Task: estimate the r2SCAN+rVV10 result for the reaction Hf(NMe2)4 → HfC8H24N4(H)* (in which the surface's O-H bond parts, with what it took from the surface in brackets; Hf(NMe2)4 = tetrakis(dimethylamido)hafnium) at a full inhibitor layer of trichloro(propyl)silane (bound by Si(nPr)Cl3 + H* → SiC3H7Cl2* + HCl; 2.5 per nm²), less one molecule per cell, on a-HfO2 slab with 6.7 surface OH per nm² (in-plane cell area 1.19 nm²) (remark: one patch of a glass that a learned potential made).
Answer: N–H distance between the reacting atoms in the transition state 1.32 Å and O–H distance between the reacting atoms in the transition state 1.20 Å